Computed values

short-circuited metal-insulator-metal stack of Ru(0001), monoclinic P21/c Hf0.5Zr0.5O2(001) and Ru(0001), 8 cation planes thick, ordered alloy, clamped to the polar phase's lattice, twofold axis a along the polar phase's long axis, hcp Ru strained to fit the film, abrupt single-domain model by r2SCAN+rVV10 (remark: not checked against measurements; the electrode is strained by up to 5.9%) → out-of-plane zero-field polarization of the structure in the film's middle (counted from cubic fluorite) 0.0 μC/cm², electric displacement field in the film's middle 0.0 μC/cm², out-of-plane strain in the film's middle (relative to the bulk at the same in-plane lattice) 0.4 %
(001)-oriented polar orthorhombic Hf0.5Zr0.5O2 (space group Pca2_1) between short-circuited (110)-oriented molybdenum electrodes, monodomain layer 8 cation planes thick, ordered cation sublattice, abrupt junctions, bcc Mo strained to be commensurate with the layer, P measured from cubic fluorite, H-rich upper interface (1/2 extra per outermost cation), polarized toward it by r2SCAN+rVV10 (remark: not checked against measurements) → out-of-plane zero-field polarization of the structure in the film's middle (counted from cubic fluorite) 57.0 μC/cm², electric displacement field in the film's middle 57.3 μC/cm², out-of-plane strain in the film's middle (relative to the bulk at the same in-plane lattice) -0.1 %, mean out-of-plane polar cation-anion offset in the bulk 0.29 Å